Computed values

Crystal  Space group  Theory  Formation energy [eV/atom]
C2In2LaN  P-3m1  WC  0.6